[DFT (PBEsol)] AgAlTe2 (Pm), Ni substituting for Ag (site 2 of 4), 1 in 8: substitutional energy = -0.59 eV
[DFT (PBEsol)] Ca-Cd-Pb compound CaCdPb (#189), (10-10) slab, 6.7 Å film: average nearest-neighbor distance = 3.054 angstrom, film thickness (nucleus to nucleus) = 5.383 angstrom, shortest interatomic distance = 2.939 angstrom